Crystal	Space group	Case	Method	Remark	Result
near-interface carbon interstitial in SiO2/4H-SiC(11-20)	-	6.3 Å from interface 2 inside 4H-SiC, 1 C + 2 Si bonds in charge state +2, 1 C + 3 Si in charge state -2	HSE06 hybrid DFT	one site in one model; this method missed its lab check	isotropic part of the C-13 hyperfine tensor on the atom with the most spin, charge state +1 23.4 MHz
MgO	Fm-3m	magnesium-site vacancy neighboring nitrogen substituting for oxygen, charge -1, spin 1, about C2v symmetry, nucleus: O with 6 Mg at 2.09 to 2.15 Å, 2.97 Å from the atom with the most spin, mean of 4 alike	PBEsol on HSE06 geometries	-	isotropic hyperfine parameter a for ¹⁷O -1.72 MHz; anisotropic ¹⁷O hyperfine coupling constant b (A∥ = a + 2b) -3.09 MHz; ¹⁷O nuclear quadrupole coupling e²Qq/h 0.49 MHz; integrated spin magnetization in the atom's Voronoi volume 0.035 electrons
Pd diffusion along the coincidence interface of Ir(111) with O-terminated α-quartz SiO2(0001)	-	matched at 13:4 surface cells, rotated by 13.9°, SiO2 strained by -0.4% and -0.4%	DFT (PBEsol)	the same calculation in r2SCAN missed its lab check; an idealized interface	energy of Pd in the substitutional position above its ground-state configuration there 0.00 eV; relative energy of the substitutional Pd–vacancy pair on Ir sites, referenced to the most stable Pd state there 0.16 eV; energy difference between the Pd interstitial or interstitialcy and the most stable state of Pd there 0.45 eV
loss of H⁺ from the neutral complex [Au(HSO4)(H2O)] to give [Au(SO4)(H2O)]⁻ in water	-	ligand, in any protonation state: sulfate	ωB97M-V/SMD//B3LYP-D4 with no outer waters and a literature proton hydration energy	this method missed its lab check; the method's mean absolute error on like measurements is 4.1 log units	dissociation constant (pKa, 25 °C) -3.3; standard-state reaction Gibbs free energy (25 °C) -18.6 kJ/mol
amorphous mixed oxide of indium, gallium and zinc in the atomic proportions 3:2:1	-	O atom (bonded to 2 In and 1 Ga; 3.41 Å from the defect) at an O vacancy holding one H (charge -1; as H on metal; the missing O was bonded to 1 In, 2 Ga and 1 Zn; nearest metals Ga at 1.8 Å, Ga at 2.2 Å, In at 2.5 Å, Ga at 3.0 Å and Zn at 3.2 Å)	LAK on r²SCAN geometries	such values missed their lab check; a learned potential made the glass; it may ionize in a larger cell; metals trap two of the electrons, and in HSE06 such forms are almost never as stable as charge +1; includes a lasting rearrangement of the glass	¹⁷O quadrupolar coupling constant C_Q 4.80 MHz
N_i point defect near the SiO2-on-Si3N4 interface	-	1.1 Å into the amorphous SiO2 from interface 2, bonded to 1 N + 1 Si at charge +1, bonded to 3 Si at charge -3, Fermi level at the VBM of amorphous Si3N4, against N2 molecules	r2SCAN meta-GGA	one site in one model; not checked against measurements	E_form(q = 0) 3.73 eV; E_form(q = -1) 3.25 eV
adsorbed TaI5 on Al-terminated Al3Ta(110) carrying 17.2 pre-adsorbed H per nm²	-	in-plane cell area 1.4 nm²	RPBE//rev-vdW-DF2	the same calculation in rev-vdW-DF2 missed its lab check on clean surfaces; the surface itself rearranges; it may split as it lands; an adsorbed state may be short-lived; the search may have missed a lower arrangement of the layer; may include a further rebuilding of the surface; it binds differently on the clean surface	weakening of adsorption relative to the clean surface (positive if weaker) 0.79 eV
near-surface diffusion of atomic B into the Cu(110) slab	-	B coverage 1.8 atoms/nm², from the most stable surface site to the most stable subsurface site up to 2.15 Å deep	BEEF-vdW on rescaled rev-vdW-DF2 geometries	not checked against measurements; the saddle leads to a state with a displaced host atom	overall activation barrier E_a (not ZPE-corrected) 0.24 eV
amorphous Al2O3 film on amorphous SiO2	-	O atom (bonded to 2 Si at 1.61 to 1.62 Å with an angle of 150°; 2.3 Å from the defect's centre; 6.5 Å into the amorphous SiO2 from the other interface) at an O vacancy (charge +1; spin moment 1 μB; 5.9 Å into the amorphous SiO2 from the interface) in a stack	PBEsol ΔSCF on HSE06 geometries	atoms' shifts narrowly missed their lab check; one small model of the interface; the mean of any spin-split line; includes this model's interface dipole	O 1s core-electron binding energy shift (ΔCEBE), zeroed at the interior average of the amorphous Al2O3 film without the defect 1.39 eV
N2H4* → 2 NH2* on F-precovered Ir(211) (12.8 F/nm²)	-	in-plane cell area 1.09 nm²	rev-vdW-DF2	not checked against measurements; the layer rearranges into a higher form than its reference, and a lower one may exist	ΔE of reaction with adsorbates at infinite separation 0.02 eV
reaction MoH2Cp2* → MoH2(Cp)* + (Cp)* on Mo(110) precovered with 10.3 CO per nm²	-	in-plane cell area 1.75 nm²	harmonic transition-state theory on optB88-vdW//rev-vdW-DF2	the same calculation in rev-vdW-DF2 missed its lab check on clean surfaces' barriers; an adsorbate's ring lies on the surface, and has nearly left its metal; an adsorbed state may be short-lived; the saddle has no imaginary mode on a rigid slab; may be too fast, as any rise to the separated fragments isn't counted	log₁₀ of the forward rate constant k_f (s⁻¹) at 200 °C 7.0; log₁₀ of the forward rate constant k_f (s⁻¹) at 300 °C 8.1; log₁₀ of the forward rate constant k_f (s⁻¹) at 400 °C 8.8
NiSi	Pnma	free-standing 0.67 nm thick (010) film, 4 atomic layers, with 3.5 Cl atoms/nm² adsorbed in an ordered layer on the top face	r2SCAN meta-GGA	-	electronic density of states D(E_F) per atom of the conducting material 0.324 states/(eV atom)